First-principles data

We ran MS-B86bl on MoAl [#194] (constrained to the TaAl lattice) and found that its computed bandgap energy is 0.00 eV.

When LuCuO2 [#166] is calculated with HSE06, the computed bandgap energy is 3.85 eV.

We ran DD-r2SCANH on Na3In3Se4S2 [C2/m] and found that its computed bandgap energy is 2.75 eV.

We ran vdW-DF on La2Rh2Ag [#10] and found that its computed bandgap energy is 0.00 eV.

When CdZrSeO6 [#149] is calculated with B1WC, the computed bandgap energy is 2.85 eV.

We ran r²SCAN on LiGaSeS [I212121] and found that its computed bandgap energy is 3.15 eV.

We ran PBEsol on Al5N2P3 [R3m] (on the lattice of Al5N2As3) and found that its computed bandgap energy is 0.00 eV.

We ran evGW0@PBEsol on Na2HgSe2 [I4/mmm] (+0.8% biaxial strain in the (001) plane) and found that its computed bandgap energy is 2.74 eV.

We ran M06-SX on Mg3CdO4 [R-3m] (on the lattice of Mg3ZnO4) and found that its computed bandgap energy is 4.85 eV.

We ran rev-vdW-DF2 on Ta4CP2N [#164] (constrained to the V4CP2N lattice) and found that its computed bandgap energy is 0.00 eV.

When Hf3Pt3Ge2C [#119] is calculated with mBEEF, the computed bandgap energy is 0.00 eV.

When Mg3GeSe4 [#121] (constrained to the Mg3SnSe4 lattice) is calculated with HISS, the computed bandgap energy is 2.05 eV.

We ran r2SCAN+D3(BJ)-ATM on Mg2Ge3O8 [C2/m] and found that its computed bandgap energy is 4.16 eV.

We ran HISS on Sn5GeSi2C2 [#8] and found that its computed bandgap energy is 0.00 eV.

When NiRhAl2 [#156] (constrained to the NiCuAl2 lattice) is calculated with HSE06, the computed bandgap energy is 0.00 eV.

When Ca2PF [#59] (biaxial ε_∥ = +3%, (001) plane) is calculated with HSE06, the computed bandgap energy is 2.09 eV.

We ran PBEsol on Au2ZnGeSe4 [#82] and found that its computed bandgap energy is 0.00 eV.

When BaRu2O6 [P-31m] is calculated with BLYP, the computed bandgap energy is 0.00 eV.

When InAu2AsS4 [#1] (at 2 GPa) is calculated with HSE06, the computed bandgap energy is 1.23 eV.

When Hf4N [#221] is calculated with HSE06, the computed bandgap energy is 0.00 eV.

We ran SCAN+rVV10 on PtNO2F6 [#65] (at 1.5 GPa) (remark: doubtful: the gap is so narrow that the bands may be crossed or inverted) and found that its computed bandgap energy is 0.12 eV.

When Ti2Mn2Ru [R-3m] is calculated with PBEsol, the computed bandgap energy is 0.00 eV.

We ran HSE06 on CuS (copper(II) sulfide) [#186] (biaxial ε_∥ = -2.4%, (0001) plane) and found that its computed bandgap energy is 0.00 eV.

When ZrNi2Si2 [#139] (constrained to the TaNi2Si2 lattice) is calculated with HSE06, the computed bandgap energy is 0.00 eV.

When Mg2Cd2STe3 [#8] (at 1 GPa) is calculated with HSE06, the computed bandgap energy is 2.11 eV.

When Be2Zn3STe4 [#160] is calculated with HSE06, the computed bandgap energy is 1.87 eV.

We ran B3PW91 on Ca2LaRuO6 [#2] (constrained to the Ba2LaRuO6 lattice) (remark: doubtful: the cells may differ in a second way, such as a distortion that only some of them made, so their differences needn't come from the stated change) and found that its computed bandgap energy is 2.67 eV.

We ran evGW0@r2SCAN on Cu2CdSiSe2Te2 [C2] and found that its computed bandgap energy is 0.92 eV.

We ran vdW-DF-C09 on BaSb2O6 (barium antimonate) [#123] (biaxial ε_∥ = +2%, (001) plane) and found that its computed bandgap energy is 0.00 eV.

We ran HSEsol on In2GaN3 [#119] and found that its computed bandgap energy is 0.97 eV.

When Hf2Ti2CN3 [#164] is calculated with PBEsol+DMFT, the computed bandgap energy is 0.00 eV.

When KRbTl2O2 [#8] (-2.4% biaxial strain in (010), no Poisson relaxation) is calculated with EV93, the computed bandgap energy is 1.55 eV.